First-principles data

According to r2SCAN+U, a Ca₂Co₃O₈(011̄) slab (P1̄, No. 2) (terminated by O over O and CaCo, from the bulk band edges) has an ionization potential of 5.68 eV.
At the hybrid DFT (HSE06) level, a RbY(SeO₃)Cl₂(010) slab (P1̄, No. 2) (terminated by O over Cl, from the bulk band edges) shows an electron affinity of 1.84 eV.
According to DD-RSH-CAM, N vacancy in SrMg2N2 (P-3m1) (remark: further charges may be stable) has a transition level above valence band (+3/+2) of 0.53 eV, a transition level below conduction band (+3/+2) of 2.79 eV, a transition level above valence band (+2/+1) of 1.37 eV, a transition level below conduction band (+2/+1) of 1.96 eV, a transition level above valence band (+1/0) of 3.32 eV and a transition level below conduction band (+1/0) of 0.01 eV.
At the hybrid DFT (HSE06) level, V(Ti) in rutile (titania) (remark: sensitive to the host's soft mode; the host may rearrange around v_Ti(0)) shows a metastable transition level above valence band (0/-1) of 1.39 eV and a metastable transition level below conduction band (0/-1) of 1.99 eV.
According to r2SCAN+rVV10 with HSE06 band edges, Cl(Br) in IrTe₆Br₃ (R3̄c, No. 167) (equilibrated with the crystal's decomposition phases) has a formation energy with Fermi level at valence band top (charge 0) of 0.10 eV.
According to RPA+ on HSE06's orbitals, interstitial Cl (Clᵢ) diffusion in germanium (Ge) (diamond-cubic, q=+1) (remark: The program warned of gap_may_close; not checked against measurements) has a migration barrier (in all three dimensions) of 1.80 eV.
According to r2SCAN+rVV10, Pb4Bi2Po2S5 (R-3m) has an energy above hull of 2 meV/atom, a cohesive energy of 3.42 eV/atom, a density of 8.10 g/cm³ and a formation energy with spin-orbit coupling of -0.398 eV/atom.
At the DFT (r2SCAN) level, a Cu₂ZnSiSeS₃(110) slab (Cm, No. 8) (terminated by half a plane of Zn over S, from the bulk band edges) shows an ionization potential of 5.26 eV.